Calculated properties

When W on Si's site in Si2ON2 (space group Cmc21) is calculated with DD-RSH-CAM, the d_NN(W–O) at q = -4 is 1.96 Å and the distance of the W atom from the lattice site, charge -4 is 0.74 Å.